Q: What does GAM give for NbCo4Pt in F-43m ((001) biaxial strain, ε∥ = +3%, ε⊥ = 0)?
A: The average DOS within approximately ±0.2 eV of the Fermi level is 1.482 states/eV per atom, the DOS spin polarization near EF is -73.96 % and the largest local spin magnetic moment μ_spin is 1.766 μB.

Q: What does HSEsol give for sodium lanthanum titanate in P4/mmm (uniaxially strained by -0.8% along [110])?
A: The calculated band gap Eg is 3.40 eV.

Task: estimate the PBEsol+SOC result for Nb2Fe3Ni in R-3m (spins up-up-down).
Answer: magnetic moment per atom 0.05 μB per atom

Task: estimate the rMS-RPBEl result for manganese ditelluride in R-3m ((0001) in-plane biaxial strain of -2.4%).
Answer: magnetic moment per atom 1.02 μB per atom

Q: What does DFT-PBEsol give for silicon pyrophosphate in P63/m ((0001) in-plane biaxial strain of +1%) (remark: doubtful)?
A: The hole conductivity effective mass (directional harmonic mean) is 1.834 mₑ.

Task: estimate the LC-ωPBE result for SrPbW2O8 in I-4 (with the lattice vectors of BaSrW2O8).
Answer: calculated lowest direct bandgap 10.60 eV

Task: estimate the DFT (r2SCAN) result for TaMoRuCo5 in Pmm2.
Answer: E_form 0.03 eV/atom

Q: What does SevenNet-l3i5 (machine-learned potential) give for Hf6ZrTiN2 in P4/mmm (remark: without LO-TO splitting)?
A: The ω_max(Γ) is 419 cm-1.